Calculated properties

TaMnIrNi (Pmmm) (on the lattice of VMnIrNi) was studied in MACE-MPA-0 (machine-learned potential) (remark: without LO-TO splitting), where its highest Γ-point phonon frequency equals 268 cm-1.
Ba2AuP (R3m) was studied in WC (remark: doubtful: it includes the strain energy of another functional's geometry), where its energy relative to the Fm-3m phase equals 74.30 meV atom⁻¹.